Computed values

We ran r2SCAN on a neutral Cu-on-Si antisite in Cu3Si (space group Pmmn) (32-atom cell) and found that its DOS near EF (about ±0.4 eV) is 0.271 states/eV per atom.
We ran PBEsol on Re_Mo in MoP (molybdenum phosphide) (space group #156) (1 out of 18) and found that its DOS near EF (about ±0.4 eV) is 0.382 states/eV per atom.
When Ta_Hf^{0} in HfTa2C2 (space group #71) (simulation box of 35 atoms) is calculated with PBEsol, the DOS near EF (about ±0.4 eV) is 0.328 states/eV per atom.
We ran v2-sregTM on Au4InSn2 (space group #55) (remark: doubtful) and found that its DOS near EF (about ±0.4 eV) is 0.318 states/eV per atom.
We ran AM05 on V_Al^{0} in Sr3NiAl3Ge2 (space group #157) (simulation box of 27 atoms) and found that its DOS near EF (about ±0.4 eV) is 0.503 states/eV per atom.
We ran PBEsol on Zn_Au^{0} in Au4Zn3In (space group #123) (simulation box of 32 atoms) and found that its DOS near EF (about ±0.4 eV) is 0.239 states/eV per atom.
We ran PBEsol on Ru_Ir (next to 3 Al and 6 Th) in ThIrAl (space group #157) (1 out of 9) and found that its DOS near EF (about ±0.4 eV) is 0.637 states/eV per atom.
When Hf_V^{0} (site 2 of 2) in HfV6Ga6 (space group #71) (simulation box of 26 atoms) is calculated with HSE06, the DOS near EF (about ±0.4 eV) is 0.602 states/eV per atom.
We ran PBEsol on Zn_Pt in La2Pt2Pd4B (space group #139) (1 out of 8) and found that its DOS near EF (about ±0.4 eV) is 0.357 states/eV per atom.
When Y_Ca (next to 4 Ca and 12 Pd) in BaCa3Pd8 (space group #156) (1 out of 9) is calculated with HSEsol, the DOS near EF (about ±0.4 eV) is 0.257 states/eV per atom.
When Li substituting for Al (site 1 of 3) in MnAl6 (space group Cmcm) (1 in 24) is calculated with WC, the DOS near EF (about ±0.4 eV) is 0.419 states/eV per atom.
We ran HSE06 on Ga_Au (site 4 of 4) in Au9CuIn2 (space group #123) (1 out of 18) and found that its DOS near EF (about ±0.4 eV) is 0.230 states/eV per atom.